DFT results

| Formula | Symmetry | Case | Theory | Result |
|---|---|---|---|---|
| InAsSe3 | R3m, #160 | - | HSE06 | electron Fermi-surface complexity factor calculated with the HSE06 hybrid functional 1.2; smallest principal electron effective mass (HSE06) 0.16 m₀; HSE06 conduction-band effective mass in the heavy-mass direction 0.55 m₀; HSE06 minimum direct CB1–CB2 splitting near the CBM 0.91 eV; assured HSE06 conduction-band complexity factor 1.2; assured electron DOS mass mde calculated with the HSE06 hybrid functional 0.24 m₀ |
| Os3RuLa2 | R-3m, #166 | - | revTPSS | heat of formation 0.02 eV per atom |
| Sn2As3P | Cm, #8 | temperature: 900, bands: hse06, carriers: holes, doping: 19 | strained cells' levels (r²SCAN, without spin-orbit coupling) | deformation potential E_def of the valence band 1.2 eV |
| Co4YLu | P-3m1, #164 | ISPIN = 1 | r2SCAN | average volume per atom 14.3 Å³ per atom |